Simulation summary

| Formula | Space group | System | Functional | Result |
|---|---|---|---|---|
| (11-20) Sr2CuGa surface | R3m | 4.3 Å film | WC | electronic density of states near the Fermi level (within about 0.2 eV) 1.011 states/eV per atom |
| (11-20) Ni7Cu2 surface | P-31m | 8.5 Å film | PBEsol | mean nearest-neighbor separation 2.394 Å; separation of the film's two opposite outermost atomic planes 7.513 Å; min. internuclear distance 2.356 Å |
| TiCr2 | Fd-3m | antimony at the titanium position, 25% Sb | rev-vdW-DF2 | electronic density of states near the Fermi level (within about 0.4 eV) 0.720 states/eV per atom |
| (100) zircon-type BiVO4 surface | - | 3.7 Å film | LDA | ionisation energy 7.49 eV |